[r2SCAN meta-GGA] Mn2CrCl6 (space group Pnnm): density = 3.10 g/cm³, energy above competing phases = 23 meV/atom, cohesive energy = 3.49 eV/atom
[r2SCAN+U] FeZnO3 (space group R3): density = 5.71 g/cm³, energy above competing phases = 129 meV/atom
[DFT (PBE)] Ho2NdO4I (space group Cmcm): density = 7.35 g/cm³, energy above competing phases = 46 meV/atom
[r2SCAN+U] manganese uranate (MnUO4) (space group Cmmm): density = 7.54 g/cm³, energy above competing phases = -26 meV/atom [experiment: MnUO4 (Imma): density 7.57 g/cm³ (X-ray density)]